Computed values

| crystal | space group | method | bulk modulus B0 [GPa] |
|---|---|---|---|
| FePd2Ag | P4/mmm | MACE-MPA-0 (machine-learned potential) | 130 |